Simulation summary

With r2SCAN meta-GGA, we obtain for Zr15TcO32 (space group P1, no. 1) a formation energy per atom of -3.60 eV per atom.
Calculations on Mg5Ta3N8 (space group R-3m, no. 166) with r2SCAN meta-GGA yield a crystallographic density D_x of 7.80 g/cm³, a formation energy with respect to competing phases of 36 meV/atom, a cohesive energy (E_coh) of 5.71 eV per atom and a DOS at E_F of 0.15 per eV per atom.